H-terminated 4H-SiC(0001) with bilayer steps, reaction SiHCl(g) + H* → SiH2Cl* (insertion in a surface bond) at a surface C atom at a step's edge, 2.62 nm² simulation cell / ωB97M-V//r2SCAN+rVV10 (remark: not checked against measurements) / adsorption energy before reaction (negative if bound): -0.56 eV / reaction energy (from the separated reactants to the product): -1.84 eV
the second transition state in the aqueous cleavage of the Si-Si bond of SiF3-SiH3 (a cluster model of silicon) by HF2⁻, 3 further explicit waters, etchant at 1 mol/L, associative path; at this point: Si-F forms and H transfer / B3LYP-D4/C-PCM / Si-Si distance (bond to the leaving group): 2.355 Å / magnitude of the imaginary frequency: 171 cm-1 / Si-F distance (forming bond): 2.345 Å / angle between the forming bond and the bond to the leaving group: 78 degrees
O2 adsorbed on Sc/Si-terminated ScSi(010) (axes c < a < b) / detailed balance with unit sticking on RPBE//rev-vdW-DF2 (remark: the same calculation in rev-vdW-DF2 missed its lab check on binding energies; the program warned about an electronic state) / log10 of the desorption rate constant in s⁻¹ (200 °C): -19.8 / log10 of the desorption rate constant in s⁻¹ (300 °C): -13.5 / log10 of the desorption rate constant in s⁻¹ (400 °C): -9.1
clean monoclinic HfO2(-111), ordered monolayer of the thiol C11H24OS (R-SH → RS* + H*, R = 11-hydroxyundecyl, H* on a surface anion) / r2SCAN+rVV10 on rev-vdW-DF2 geometries (remark: not checked against measurements; a small difference, which magnifies errors; at one density or more, protons moved, so the layer isn't quite the equation's product) / reaction energy per added molecule (on going from 2.29 to 4.58 per nm², negative if favourable): -1.9 eV
InGaZnO4 in a low-density amorphous state at 5.24 g/cm³, H atom (neighbours Ga at 1.58 Å (which has 3 O), Zn at 2.07 Å (3 O); nearest O at 2.84 and 2.85 Å) at an O vacancy holding one H (charge -1; as H on metal; the missing O was bonded to 2 Ga and 1 Zn; nearest metals Ga at 1.8 Å, Zn at 2.0 Å, Ga at 2.8 Å, Zn at 3.1 Å and Zn at 3.6 Å) / HSE06 on r2SCAN geometries (remark: such values missed their lab check, which had only other elements; a learned potential made the glass; it may ionize in a larger cell; metals trap two of the electrons, and in HSE06 such forms are almost never as stable as charge +1) / quadrupole coupling C_Q of ²H: 0.073 MHz / field-gradient asymmetry η: 0.17
gaseous SnHI2, name: hydridodiiodotin / CCSD(T)//ωB97X-D3(BJ) (remark: not checked against measurements; probably a little low, as the bonds to iodine come out too short) / vertical electron affinity: 2.58 eV / anion vertical detachment energy: 3.63 eV
isolated neutral Tc–Tl diatomic system, lowest-energy state found, classical scattering from the repulsive branch, as a function of c.m. collision energy / scalar-relativistic CCSD(T) (remark: not checked against measurements) / momentum-transfer cross section (at 100 eV): 5.64 Å² / momentum-transfer cross section (at 300 eV): 3.61 Å²
W(CH3C(CH2)(CH3)N) adsorbed on W(110) / rev-vdW-DF2 (remark: this method missed its lab check) / formation energy (against W(s), CH4(g), NH3(g) and H2(g)): 2.54 eV
α-cristobalite SiO2(101) surface with 4.9 single silanols/nm², etch step (*O)3Zr(OH) + HF(g) + H2O(g) → (*O)3ZrF + H2O(g) + H2O(g) (HF replacing OH, with H2O as the proton's relay; Zr in place of the reacting Si atom), lateral cell size: 1.63 nm² / HSE06-D3(BJ)//r2SCAN+rVV10 with a CCSD(T) cluster correction (remark: r2SCAN+rVV10 missed its lab check on barriers; a barrierless path may exist; a higher saddle may lie on the way; the saddle covers only a later part of the step; the saddle may be that of another motion) / activation barrier (from the start of the path): 0.58 eV / transition-state energy (relative to the separated reactants): -1.48 eV / overall barrier (largest rise from any state to a later one, desorption included): 1.58 eV
product complex of the gas-phase ligand exchange Hf(N(CH3)2)4 + AlH3 → HfH(N(CH3)2)3 + AlH2(N(CH3)2), spin singlet / PBE0-D3(BJ)//ωB97X-D3(BJ) (remark: not checked against measurements) / enthalpy at 298 K relative to the separated reactants: -172.6 kJ/mol
[Co(NH3)4(OH)(H2O)]2+ (solvent: water), octahedral coordination, spin singlet / B3LYP-D4/C-PCM with no outer waters / highest harmonic wavenumber: 3802 cm-1
elementary step CHNH2* → CNH2* + H* at the Al/Sc-terminated (111) surface of Al3Sc / RPBE//rev-vdW-DF2 / activation barrier from the adsorbed reactant: 1.26 eV
bare α-Al2O3(0001), surface Al atom (bonded to 3 O, and to Cl of the adsorbate; 0.4 Å above the adsorbate-free surface's top heavy atom) beside intact adsorbed AlMe2Cl, coverage 0.73 per nm² / r2SCAN ΔSCF on r2SCAN+rVV10 geometries (remark: its lab check passed, but had no case like this; its calibration, in a metal, may not carry over) / core-level Al 2p3/2 binding energy (from the vacuum level of the adsorbate-free surface, calibrated to one measured line): 79.08 eV
gaseous SiMe3, name: trimethylsilyl radical / B2GP-PLYP-D3(BJ)//ωB97X-D3(BJ) / adiabatic electron affinity: 0.77 eV
gas-phase reaction RhCp(CO)(OH2) → RhCp(CO) + H2O / a collision-limit estimate on ωB97M-V//PBE0-D3(BJ) (remark: not checked against measurements; a ground state's spin is unsure) / log10 of an upper bound on the high-pressure rate constant in s⁻¹ (200 °C): 9.3 / log10 of an upper bound on the high-pressure rate constant in s⁻¹ (300 °C): 10.6 / log10 of an upper bound on the high-pressure rate constant in s⁻¹ (400 °C): 11.5
isolated neutral Lu–Au diatomic system, lowest state found, positive when the dipole vector (− to +) points toward Au / scalar-relativistic r2SCAN / dipole moment (1.6 Å apart): 1.00 D / dipole moment (1.8 Å apart): 0.37 D / dipole moment (2 Å apart): -0.07 D / dipole moment (2.2 Å apart): -0.56 D